First-principles data

1. Ti5In4Al (101) surface in P4/mmm, tetragonal, 5.8 Å film: HSE06 electron work function 3.4 eV
2. FePd5Cu6 (001) surface in Immm, orthorhombic, 17.2 Å film: PBEsol electron work function 5.0 eV
3. YGa3 (111) surface in Pm-3m, cubic, 14.6 Å film: LDA electron work function 4.0 eV
4. TiTa2Mo (010) surface in Immm, orthorhombic, 9.2 Å film: MS-B86bl electron work function 4.6 eV
5. Ti3Zn2N in P4132, (001) surface, 10.1 Å film: vdW-DF3-opt2 electron work function 4.0 eV
6. ScHfTe4 in P2/m, monoclinic, sheet, 3 layers: LDA electron work function 5.6 eV
7. CaCo2BP (100) surface in I4mm, tetragonal, 5.4 Å film: v2-sregTM electron work function 4.1 eV
8. YPd2Si2, (100) film, about 8 Å thick: r²SCAN electron work function 4.3 eV
9. Mg2TiAu3 (101) surface in P4/mmm, tetragonal, 6.0 Å film: PBEsol electron work function 3.9 eV
10. MgScHf (100) surface in P4/nmm, tetragonal, 7.9 Å film: WC electron work function 2.7 eV
11. Pd4Au5, (100) film, about 8 Å thick ({110} on the underlying cubic axes), with Ag for the outermost Au: LDA electron work function 5.1 eV
12. La2PdCuGe2 (11-20) surface in P-6m2, hexagonal, 6.4 Å film: HSE06 electron work function 3.6 eV
13. HfRuPtSi2 in I-4m2, (100) surface, 5.9 Å film: r2SCAN+rVV10+SOC electron work function 4.8 eV
14. CuPSe in Pnma, (001) surface, 5.4 Å film: r2SCAN+SOC electron work function 4.9 eV
15. CoNi2Ga6 in P-3m1, (10-10) surface, 13.8 Å film: PBEsol electron work function 4.4 eV
16. TaPt (110) surface in P4/nmm, tetragonal, 9.4 Å film: PBEsol electron work function 4.8 eV
17. Ba4SrAu (010) surface in P21/m, monoclinic, 12.5 Å film: r²SCAN electron work function 2.3 eV
18. HfRuNiSi2 (100) surface in I-4m2, tetragonal, 7.6 Å film: TM electron work function 4.6 eV
19. Mg2RhAu (110) surface in P4/mmm, tetragonal, 6.9 Å film: PBEsol electron work function 4.3 eV
20. HfNb2Ge in Cmcm, (001) surface, 8.1 Å film: HSE06 electron work function 4.2 eV
21. IrGe (110) surface in Pnma, orthorhombic, 9.0 Å film: HSE03 electron work function 4.7 eV
22. VPd in Pnma, (110) surface, 3.9 Å film: HSE06 electron work function 4.3 eV
23. MgAg3, (0001) film, about 7 Å thick, with Cd for the outermost Ag: PBEsol (remark: doubtful) electron work function 4.1 eV
24. La3Au4Sn2 (010) surface in C2/m, monoclinic, 9.4 Å film: HSE06 electron work function 3.5 eV
25. NbW2Mo2S10, sheet: HSE06 electron work function 6.1 eV
26. Ca2Pd2Ga (100) surface in C2/c, monoclinic, 9.5 Å film: PBEsol electron work function 3.2 eV
27. NiAlS2 in I-42d, (110) surface, 7.3 Å film: LDA electron work function 5.6 eV
28. CeTeCl (001) surface in P4/nmm, tetragonal, 8.1 Å film: r²SCAN electron work function 5.5 eV
29. FeCoNi3 (100) surface in I4mm, tetragonal, 7.4 Å film: PBEsol electron work function 4.5 eV
30. Cs2IrClBr5 (100) surface in I4mm, tetragonal, 7.4 Å film: BEEF-vdW electron work function 6.1 eV
31. Ti4MoIr3 (100) surface in I4/mmm, tetragonal, 6.6 Å film: r²SCAN electron work function 4.6 eV
32. CuPtSb in Cmce, (001) surface, 9.7 Å film: r²SCAN electron work function 4.7 eV